Computed values

## gaseous CrI2, name: chromium diiodide
ωB97M-V//ωB97X-D3(BJ) results
remark: not checked against measurements; probably a little low, as the bonds to iodine come out too short
vertical electron affinity: 2.69 eV
anion vertical detachment energy: 3.03 eV

## gaseous BH, name: boron monohydride
ωB97M-V//ωB97X-D3(BJ) results
remark: not checked against measurements
vertical electron affinity: 0.12 eV